First-principles data

| Crystal | Space group | Functional | Remark | Magnetic moment [μB per atom] |
|---|---|---|---|---|
| SrZnFe(PO4)2 | P-1, no. 2 | HSE | the magnetic order is undecided | 0.0 |
| Sc7Al24SbN32 | Cmm2, no. 35 | r2SCANh | the magnetic order is undecided | 0.0 |
| K3BiO4 | P-1, no. 2 | r2SCAN+rVV10 | - | 0.0 |
| EuCuGa2 | Cmcm, no. 63 | r2SCAN+rVV10 | - | 0.0 |
| Na3AgS2 | Ibam | r²SCAN | - | 0.0 |
| PrEu | P-6m2, no. 187 | r²SCAN | 4f moments left out | 0.0 |
| B2 ScIr | - | r2SCAN+rVV10 | - | 0.0 |
| LaMgSb2 | P4/nmm, no. 129 | r²SCAN | - | 0.1 |
| Hf5Si3 | P63/mcm | r2SCAN+rVV10 | - | 0.0 |
| Sr2F5 | Ibam, no. 72 | r2SCAN+rVV10 | the magnetic order is undecided | 0.1 |
| Fe4AlSi3 | R3 | r²SCAN | - | 0.7 |
| Ga7BN8 | Cm, no. 8 | r2SCAN+rVV10 | - | 0.0 |
| Ba2VS4 | P2_1/m, no. 11 | r²SCAN | the magnetic order is undecided | 0.1 |
| NaBaSn | Pnma, no. 62 | r2SCAN+rVV10 | the magnetic order is undecided | 0.0 |
| ScInTe3 | R3m, no. 160 | vdW-DF-cx | - | 0.0 |
| Na2CdTe2 | Ibam, no. 72 | r2SCAN+rVV10 | - | 0.0 |
| Cu8Mg4Ge4Te15Cl | Cm, no. 8 | HSEsol | the magnetic order is undecided | 0.0 |
| Ge7Si | P-43m | r2SCAN+rVV10 | - | 0.0 |
| TiNi | P-3 | r²SCAN | the magnetic order is undecided | 0.0 |
| Mn2Fe7 | P-3m1, no. 164 | r²SCAN | - | 2.9 |
| Zn8GaSi7Sb16 | I-4 | HSEsol | - | 0.0 |
| AlB2-type LuB2 | - | r²SCAN | - | 0.0 |
| Nb18CrGa11 | C2, no. 5 | GGA-PBEsol | - | 0.0 |
| Ba2V2O7 | P-1, no. 2 | r²SCAN | - | 0.0 |
| Bi16Ni7VO48 | C2/m, no. 12 | r2SCAN+U | the magnetic order is undecided | 0.0 |
| La2Zr2N3 | C2/m, no. 12 | r²SCAN | - | 0.0 |
| Ti3SiN | Cmcm | revTPSS | - | 0.0 |
| La2AlRuO6 | R-3, no. 148 | r²SCAN | - | 0.0 |
| Y2Ir2Si | C2/c | r²SCAN | - | 0.0 |
| LiCu2SbS4 | I-42m, no. 121 | r²SCAN | - | 0.0 |
| Hf2AsTe2 | R-3m, no. 166 | r2SCAN+rVV10 | - | 0.0 |
| LaIn3S6 | P2_1/m, no. 11 | r²SCAN | - | 0.0 |